DFT results

potassium thallium manganese bromide (KTlMn2Br6) (space group #15) was studied in r²SCAN+U+rVV10, where its magnetic moment per atom equals 0.00 Bohr magnetons per atom. Within r2SCAN, Ti2Ni3Pd3 (space group Pmmm) is found to have a density of states at the Fermi level of 0.25 per eV per atom.